Calculated properties

[r²SCAN] amorphous InGaZnO4 of low density (5.24 g/cm³), O atom (bonded to 4 In; 3.41 Å from the defect) at interstitial H (charge +1; as a hydroxyl; nearest metals In at 2.6 Å, In at 2.6 Å, In at 2.9 Å, Ga at 3.1 Å and In at 3.1 Å) (remark: such values missed their lab check; a learned potential made the glass): quadrupole coupling C_Q of ¹⁷O = -2.32 MHz, field-gradient asymmetry η = 0.77